First-principles data

[DFT-PBEsol] HgGa4P4S (space group R3m): hole mass (harmonic mean over directions) = 0.206 m_e, shear modulus (Hill average) = 43.98 GPa, Young's modulus (Hill average) = 111.5 GPa, elastic constant C11 = 142.4 GPa, elastic constant C12 = 46.56 GPa